{"formula": "amorphous SiO2 with a surface OH density of 4.1 nm⁻²", "case": "C atom (in C4H12N, which has no bond to the surface; bonded to 3 H and C; 2.6 Å above the adsorbate-free surface's top heavy atom) of reacted HNEt2 (turned into C4H12N (with H from the slab, with no bond to the surface)), areal coverage of 0.69 per square nanometer", "xc": "HSE06 ΔSCF on r2SCAN+rVV10 geometries", "remark": "not checked against measurements; one small patch, and a learned potential made the glass; the surface is metastable, as it has a lower form; other products may be lower", "core-level C 1s binding-energy shift (relative to C bonded to 3 H and C in gaseous HNEt2) [eV]": 0.79}
{"formula": "pristine molybdenum (110) substrate", "case": "C atom (bonded to H, 2 C and Hf; C-C 1.41 to 1.42 Å, C-Hf 2.53 Å; one of 5 alike) of intact adsorbed HfCp2Me2, areal coverage of 0.89 per square nanometer", "xc": "r2SCAN ΔSCF on r2SCAN+rVV10 geometries", "remark": "not checked against measurements; partly dissociated, with a bond stretched by over 18%; at best metastable, as a reacted form is lower", "core-level C 1s binding-energy shift (relative to C bonded to H, 2 C and Hf in gaseous HfCp2Me2, after adding the adsorbate-free surface's work function) [eV]": -0.53, "initial-state part of the C 1s shift (relative to C bonded to H, 2 C and Hf in gaseous HfCp2Me2, after adding the adsorbate-free surface's work function) [eV]": 1.51, "final-state (screening) part of the C 1s shift (relative to C bonded to H, 2 C and Hf in gaseous HfCp2Me2, after adding the adsorbate-free surface's work function) [eV]": -2.04}
{"formula": "fluorinated (001) surface of monoclinic HfO2 with a bridging F coverage of 7.6 nm⁻²", "case": "C atom (bonded to 3 H and O) of intact adsorbed MeOH, areal coverage of 0.95 per square nanometer", "xc": "HSE06 ΔSCF on r2SCAN+rVV10 geometries", "remark": "not checked against measurements; one of several forms of this termination; the surface is metastable, as it has a lower form", "binding-energy shift of the C 1s XPS peak relative to C attached to 3 H and one O in gaseous methyl alcohol [eV]": 0.01}
{"formula": "amorphous Al2O3 with a surface OH density of 7.2 nm⁻²", "case": "C atom (bonded to 3 H and N; one of 3 alike) of intact adsorbed NMe3, areal coverage of 0.90 per square nanometer", "xc": "PBEsol ΔSCF on r2SCAN+rVV10 geometries", "remark": "not checked against measurements; one small patch, and a learned potential made the glass; the surface is metastable, as it has a lower form", "core-level C 1s binding-energy shift (relative to C bonded to 3 H and N in gaseous NMe3) [eV]": -0.19}
{"formula": "pristine tungsten (110) substrate", "case": "C atom (bonded to 3 H and O; one of 4 alike) of intact adsorbed Hf(OMe)4, areal coverage of 0.88 per square nanometer", "xc": "RPBE ΔSCF on r2SCAN+rVV10 geometries", "remark": "not checked against measurements", "core-level C 1s binding-energy shift (relative to C bonded to 3 H and O in gaseous Hf(OMe)4, after adding the adsorbate-free surface's work function) [eV]": -1.14}
{"formula": "pristine Si0.5Ge0.5(100) with buckled dimers in a p(2×2) arrangement", "case": "C atom (in C2H5; bonded to 3 H and C) of reacted AlEt3 (split into C4H10Al (on Ge) and C2H5 (on Si)), areal coverage of 0.82 per square nanometer", "xc": "r2SCAN ΔSCF on r2SCAN+rVV10 geometries", "remark": "not checked against measurements; one random arrangement of the alloy; other products may be lower", "C 1s XPS chemical shift vs. C bonded to 3 H and one C in gaseous triethylaluminium [eV]": -0.98, "initial-state part of the C 1s shift (relative to C bonded to 3 H and C in gaseous AlEt3) [eV]": 0.80, "final-state (screening) part of the C 1s shift (relative to C bonded to 3 H and C in gaseous AlEt3) [eV]": -1.78}
{"formula": "Ru(0001), with a quarter layer of O in hcp hollows (2×2)", "case": "C atom (bonded to 3 C) of intact adsorbed Pt(MeCp)Me3, coverage 0.99 per nm²", "xc": "PBEsol ΔSCF on r2SCAN+rVV10 geometries", "remark": "not checked against measurements; partly dissociated, with a bond stretched by over 18%", "core-level C 1s binding-energy shift (relative to C bonded to 3 C and Pt in gaseous Pt(MeCp)Me3, after adding the adsorbate-free surface's work function) [eV]": -1.59}
{"formula": "bare C54-TiSi2(001)", "case": "C atom (bonded to H, 2 C and Co; one of 5 alike) of intact adsorbed CoCp(CO)2, coverage 0.64 per nm²", "xc": "RPBE ΔSCF on r2SCAN+rVV10 geometries", "remark": "not checked against measurements; the thin slab distorts; the surface is metastable, as it has a lower form; at best metastable, as a reacted form is lower; a bond of the surface opens", "core-level C 1s binding-energy shift (relative to C bonded to H, 2 C and Co in gaseous CoCp(CO)2, after adding the adsorbate-free surface's work function) [eV]": -2.40}